We ran DFT-r2SCAN on CrRh2Al8 (space group Immm) and found that its energy of formation is -0.54 eV per atom.